Calculated properties

Task: estimate the HSE06 hybrid DFT result for Hf2N2S (Immm).
Answer: computed band gap E$_{g}$ 3.20 eV

Task: estimate the r2SCAN+rVV10 result for tetragonal Bi$_{2}$Sn$_{2}$PbAg (P4bm, tetragonal) (no spin).
Answer: computed band gap E$_{g}$ 0.00 eV

Task: estimate the GW (G0W0@r2SCAN) result for tetragonal WAl$_{2}$O$_{6}$ (P4$_{2}$/mnm, tetragonal).
Answer: computed band gap E$_{g}$ 3.50 eV

Task: estimate the r2SCAN+U result for Zn2FeScO5 (Pm).
Answer: computed band gap E$_{g}$ 2.33 eV